{"formula": "orthorhombic PtHfSi (001)", "sg": "Pnma", "case": "t_film = 7.5 Å", "xc": "PBEsol", "specific surface energy [J m⁻²]": 2.56}